First-principles data

compound & case & theory & remark & energy of the molecule beside the bond before it reacts (relative to the free gas and the empty glass) [eV] \\
\hline
hydrogenated amorphous silicon carbonitride (SiCN:H) with 39% H (modelled as Si36N22C28H54) & reaction Si-CH3 + NH3 → Si-NH2 + CH4 of one molecule with one Si-CH3 bond, at one 1.87 Å bond picked as typical, with the attacked Si bonded to 1 N and 3 C, and the leaving C to 3 H and 1 Si at angles of 105°, 113° and 116° to the bond & r2SCAN on r2SCAN+rVV10 geometries & not checked against measurements; the glass is a bond-switching model & 1.62 \\
amorphous SiOₓ with x = 1.5 (modelled as Si44O66) & reaction Si-Si + H2O → Si-OH + H-Si of one molecule with one Si-Si bond, at one 2.33 Å bond picked as typical, with the attacked Si bonded to 3 O and 1 Si, and the leaving Si to 1 O and 3 Si at angles of 104°, 108° and 114° to the bond & r2SCAN+rVV10 & not checked against measurements; the glass is a bond-switching model & -0.48 \\